Simulation summary

formula & space group & method & result \\
\hline
VFeGe & C2/m, no. 12 & r²SCAN & (ρλ)_max (worst transport axis) 24.4 ×10⁻¹⁶ Ω m² \\
Gd2ReC2 & Pnma & r²SCAN & (ρλ)_max (worst transport axis) 99.7 ×10⁻¹⁶ Ω m² \\
Nd₁₂Re₅C₁₅ & P6̄2m, no. 189 & r²SCAN & (ρλ)_max (worst transport axis) 103 ×10⁻¹⁶ Ω m² \\
Sc₃Mg₃In₂ & Pm, no. 6 & r²SCAN & (ρλ)_max (worst transport axis) 29.3 ×10⁻¹⁶ Ω m² \\
Zr₂Be₂Cd & Cmmm, no. 65 & r²SCAN & (ρλ)_max (worst transport axis) 49.4 ×10⁻¹⁶ Ω m² \\
SrCaCuAl & R3m & r²SCAN+rVV10 & (ρλ)_max (worst transport axis) 18.5 ×10⁻¹⁶ Ω m²; transport spin polarisation 20 % \\
Ba2CuZn3 & Fmmm & r²SCAN & (ρλ)_max (worst transport axis) 18.1 ×10⁻¹⁶ Ω m² \\
LaNi₂Si & R3̄m, no. 166 & r²SCAN & (ρλ)_max (worst transport axis) 25.7 ×10⁻¹⁶ Ω m² \\
Co₃Ru & P6₃/mmc, no. 194 & r²SCAN & (ρλ)_max (worst transport axis) 9.02 ×10⁻¹⁶ Ω m²; transport spin polarisation -4 % \\
V₅Cr₄Al & P4/mmm, no. 123 & r²SCAN & (ρλ)_max (worst transport axis) 105 ×10⁻¹⁶ Ω m² \\
BaGa & R3̄m, no. 166 & r²SCAN+rVV10 & (ρλ)_max (worst transport axis) 99.2 ×10⁻¹⁶ Ω m² \\
Mg₂In₃Sn₂ & P1̄, no. 2 & r²SCAN & (ρλ)_max (worst transport axis) 12.1 ×10⁻¹⁶ Ω m² \\